When a neutral Ti-on-Ir antisite (site 3 of 3) in La2TiIr4P3 in P-4m2 (30-atom cell) is calculated with r²SCAN, the average outward breathing displacement of the defect's nearest neighbours is -0.014 angstrom and the maximum change in position of a host atom is 0.122 angstrom.
We ran r²SCAN on a neutral tantalum vacancy (V_Ta) (12-fold site) in Ta₅Sb₄ in I4/m, no. 87 (cell size N_atoms = 27) and found that its average outward breathing displacement of the defect's nearest neighbours is -0.038 angstrom and its maximum change in position of a host atom is 0.088 angstrom.
We ran r²SCAN on a neutral rhodium vacancy (V_Rh) in RhCoNiAl in I4̄m2, no. 119 (cell size N_atoms = 32) and found that its average outward breathing displacement of the defect's nearest neighbours is -0.058 angstrom and its maximum change in position of a host atom is 0.123 angstrom.
We ran r²SCAN on a neutral zinc-on-niobium antisite defect (Zn_Nb) in Ti₄Nb₄Zn in I4/mmm, no. 139 (cell size N_atoms = 27) and found that its average outward breathing displacement of the defect's nearest neighbours is -0.005 angstrom and its maximum change in position of a host atom is 0.182 angstrom.
We ran r²SCAN on a neutral tantalum vacancy (V_Ta) (next to 4 Au, 4 Nb and 6 Ta) in Ta₃Nb₂Au in P4/mmm, no. 123 (cell size N_atoms = 24) and found that its average outward breathing displacement of the defect's nearest neighbours is -0.054 angstrom and its maximum change in position of a host atom is 0.175 angstrom.
When a neutral Fe vacancy (10-fold site) in YTi2Fe9 in R-3m (36-atom cell) is calculated with r²SCAN (remark: doubtful), the average outward breathing displacement of the defect's nearest neighbours is -0.017 angstrom and the maximum change in position of a host atom is 0.169 angstrom.
When a neutral Zn vacancy in Y2CuZnAs2O2 in P-4m2 (32-atom cell) is calculated with r²SCAN, the average outward breathing displacement of the defect's nearest neighbours is -0.101 angstrom and the maximum change in position of a host atom is 0.160 angstrom.
When a neutral antimony-on-gallium antisite defect (Sb_Ga) (next to 1 P and 3 Sb) in Ga₃Al₂P₂Sb₃ in R3m, no. 160 (cell size N_atoms = 30) is calculated with r²SCAN, the average outward breathing displacement of the defect's nearest neighbours is 0.293 angstrom and the maximum change in position of a host atom is 0.751 angstrom.
When a neutral Cd vacancy (site 2 of 4) in Cd4ZnSeTe4 in Cm (30-atom cell) is calculated with r²SCAN, the average outward breathing displacement of the defect's nearest neighbours is -0.176 angstrom and the maximum change in position of a host atom is 0.322 angstrom.
We ran r²SCAN on a neutral silver-on-iron antisite defect (Ag_Fe) in AgCuFe₂O₄ in P6̄m2, no. 187 (cell size N_atoms = 32) and found that its average outward breathing displacement of the defect's nearest neighbours is 0.126 angstrom and its maximum change in position of a host atom is 0.140 angstrom.
We ran r²SCAN on a neutral silicon-on-palladium antisite defect (Si_Pd) in Ti₂PdSi₂ in C2/m, no. 12 (cell size N_atoms = 30) and found that its average outward breathing displacement of the defect's nearest neighbours is 0.010 angstrom and its maximum change in position of a host atom is 0.175 angstrom.
We ran r²SCAN on a neutral tantalum vacancy (V_Ta) in TaRhCu₂ in I4̄m2, no. 119 (cell size N_atoms = 36) and found that its average outward breathing displacement of the defect's nearest neighbours is -0.047 angstrom and its maximum change in position of a host atom is 0.115 angstrom.